DFT results

hexagonal Ta$_{7}$InO$_{19}$ [P$\bar{6}$c2]
functional: DFT-r2SCAN
dimensionless Fröhlich hole–phonon coupling constant: 3.55
hole-polaron binding energy E$_{b}$: 287 meV
polaron effective mass m$_{p}$* (holes): 6.9 m_0

orthorhombic Nd$_{2}$BaO$_{4}$ [Pnma]
functional: DFT-r2SCAN
dimensionless Fröhlich hole–phonon coupling constant: 6.20